Formula, Space group, Case, Method, min. optical phonon freq. at Γ (imag. as negative) [cm^-1]
TaSi3C4, P3m1, -, GGA-PBEsol, 83.02
Al4AsTe3, I4/mmm, -, LDA, -64.01
TaIr5 intermetallic, "Cmmm, No. 65", "under biaxial strain of +1.5% in the (001) plane, other dimensions fixed", SevenNet-0 (machine-learned potential), -29.90
BaMn2Sn2, I4/mmm, +2.25% shear strain between [100] and [001], HSE06, 36.81
GaB2P3, "P3m1, No. 156", P = 4 GPa, GGA-PBEsol, 101.6
NbRh3Ga2, P4/mmm, -, GGA-PBEsol, 96.33
MgPt2Cd intermetallic, "I4/mmm, No. 139", -, HSE06, 104.2
Nb4Si3GeS4, "I-42m, No. 121", using the Nb4Si3GeSe4 cell parameters, rVV10, 100.2
Na2ZnGeTe4, "I-4, No. 82", -, PET-OMat-S (machine-learned potential), 45.34
CaMgIn intermetallic, "P4/nmm, No. 129", P = 1 GPa, HSE06, 74.67
Ti4IrAg intermetallic, "P4/mmm, No. 123", P = 2 GPa, r²SCAN, 88.44
MoPt2 intermetallic, "Immm, No. 71", -0.8% equibiaxial strain in (100), HSE06, 115.9